LAK on r2SCAN geometries run on amorphous InGaZnO4 quenched at 270 K/ps, H atom (of a hydroxyl; nearest O at 1.022 and 1.55 Å; its O has Ga at 1.87 Å (which has 4 O), In at 2.14 Å (6 O)) at interstitial H (charge +1; as a hydroxyl; nearest metals Ga at 2.3 Å, Zn at 2.5 Å, Zn at 2.7 Å, In at 2.8 Å and In at 3.5 Å) (remark: such values missed their lab check, which had only other elements; a learned potential made the glass; includes a lasting rearrangement of the glass) finished: ²H NMR quadrupolar coupling parameter C_Q = 0.145 MHz, electric-field-gradient (EFG) asymmetry η = 0.13